{"formula": "InVO4", "sg": "Cmcm", "case": "+1% equibiaxial strain in (001)", "xc": "DFT (r2SCAN)", "electron effective mass m* [m_0]": 2.38}
{"formula": "ordered Ga0.25Al0.75Sb", "sg": "P-43m", "xc": "DFT (LDA)", "electron effective mass m* [m_0]": 0.11}
{"formula": "SiN2", "sg": "Pa-3", "case": "uniaxial [001] strain of -1.2%", "xc": "r2SCAN+rVV10", "electron effective mass m* [m_0]": 0.64}
{"formula": "MgZn2HgSe4", "sg": "Aem2", "xc": "DFT (r2SCAN)", "electron effective mass m* [m_0]": 0.12}
{"formula": "V2O5", "sg": "Pbam", "case": "strained +4.5% in shear between [010] and [001]", "xc": "DFT (r2SCAN)", "electron effective mass m* [m_0]": 1.04}
{"formula": "KAuCdS2", "sg": "P2/c", "xc": "hybrid DFT (HSE06)", "electron effective mass m* [m_0]": 0.41}
{"formula": "AgYS2O8", "sg": "C2/m", "xc": "mTASK", "electron effective mass m* [m_0]": 0.91}
{"formula": "C2H12Tl2N2", "sg": "P2_1/c", "xc": "r2SCAN+D3(BJ)", "remark": "doubtful", "electron effective mass m* [m_0]": 1.19}
{"formula": "ZrSi3C4", "sg": "Amm2", "xc": "DFT-PBEsol", "electron effective mass m* [m_0]": 0.46}
{"formula": "Cu2CdSiS2Se2", "sg": "C2", "case": "+2.25% shear strain between [100] and [010]", "xc": "PBEsol+D3(BJ)", "electron effective mass m* [m_0]": 0.11}
{"formula": "Rb2SnSeTe", "sg": "P2_1/m", "xc": "DFT (r2SCAN)", "electron effective mass m* [m_0]": 0.38}
{"formula": "Ba2AgSbO6", "sg": "I4/m", "case": "uniaxial [001] strain of +2.4%, laterally clamped", "xc": "DFT (r2SCAN)", "remark": "doubtful", "electron effective mass m* [m_0]": 2.16}
{"formula": "hcp Ar", "sg": "P6_3/mmc", "case": "P = 1 GPa", "observed": "Ar (solid, Fm-3m) at ambient pressure: electron mass = 0.5 m_e (from Wannier series of Xe impurity, impurity exciton spectra)", "xc": "DFT (LDA)", "electron effective mass m* [m_0]": 0.47}
{"formula": "C10H4Cl2N4S4", "sg": "P21/c", "xc": "TM", "electron effective mass m* [m_0]": 1.45}
{"formula": "Cd2Be2SeTe3", "sg": "P3m1", "xc": "DFT-PBEsol", "electron effective mass m* [m_0]": 0.14}
{"formula": "Cs3NaNb4O12", "sg": "Im-3m", "xc": "DFT (r2SCAN)", "electron effective mass m* [m_0]": 0.42}